Computed values

formula  space group  system  functional  remark  result
MgVO₃  Cmcm  (100)-plane biaxial strain: +1.6%  PET-OMat-S (machine-learned potential)  -  lowest optical phonon frequency at Γ (imaginary shown as negative) 103.1 cm-1
Pb₃CdSe₂Te₂  R3m  -  PET-MAD-S 1.6 (machine-learned potential)  -  lowest optical phonon frequency at Γ (imaginary shown as negative) 34.49 cm-1
MgTi2W  P4/mmm  -  N12  -  lowest optical phonon frequency at Γ (imaginary shown as negative) 153.9 cm-1
Cd₂ZnSeTe₂  I4̄m2  in the unit cell of Hg₂ZnSeTe₂  PBEsol  -  lowest optical phonon frequency at Γ (imaginary shown as negative) 40.50 cm-1
BaMg₂AgAu  I4mm  -  PBEsol  -  lowest optical phonon frequency at Γ (imaginary shown as negative) 70.67 cm-1; phonon-limited basal-plane resistivity at 300 K 13.26 uOhm cm; c-axis electron-phonon resistivity at 300 K 17.21 uOhm cm; λ 0.276; electronic mean free path at T = 300 K 11.50 nm
ilmenite-type zinc metastannate  -  under biaxial strain of +3% in the (0001) plane, other dimensions fixed  r2SCAN  -  lowest optical phonon frequency at Γ (imaginary shown as negative) 91.39 cm-1; orientationally averaged electronic relative permittivity εr,∞ 4.459; static refractive index n(0) averaged over directions 2.112
Mg2Pb2SnS5  R3m  -  MACE-MPA-0 (machine-learned potential)  -  lowest optical phonon frequency at Γ (imaginary shown as negative) 29.58 cm-1
Ni5In  P-62m  on the lattice of Cu5In  PBEsol  -  lowest optical phonon frequency at Γ (imaginary shown as negative) 108.8 cm-1
NbGaF₆  P312  -  r2SCAN  doubtful: it relaxed to a cell whose proportions differ from the given one's by over 8%  lowest optical phonon frequency at Γ (imaginary shown as negative) -55.12 cm-1; orientationally averaged electronic relative permittivity εr,∞ 2.538; static refractive index n(0) averaged over directions 1.593; ne − no 0.068
Al2S2BrI  Pmm2  -  rVV10  -  lowest optical phonon frequency at Γ (imaginary shown as negative) 67.01 cm-1
Li₅HBr₃F  Cm  -  HSE06  -  lowest optical phonon frequency at Γ (imaginary shown as negative) -360.0 cm-1
tetragonal germania  -  [001], [100] shear strain component = +3.6%  HSE06  -  lowest optical phonon frequency at Γ (imaginary shown as negative) 172.0 cm-1
Ga₂Al₄N₅P  P3m1  (112̄0)-plane biaxial strain: +2.25%  r2SCAN  -  lowest optical phonon frequency at Γ (imaginary shown as negative) 75.40 cm-1
MgPt₂Al  I4/mmm  in the unit cell of MgPt₂In  HSE06  -  lowest optical phonon frequency at Γ (imaginary shown as negative) 38.76 cm-1
ordered In₀.₂Al₀.₈P  R3m  P = 3 GPa  r2SCAN  -  lowest optical phonon frequency at Γ (imaginary shown as negative) 52.92 cm-1
Ta₅Cr  P3̄m1  -  PBEsol  -  lowest optical phonon frequency at Γ (imaginary shown as negative) 104.8 cm-1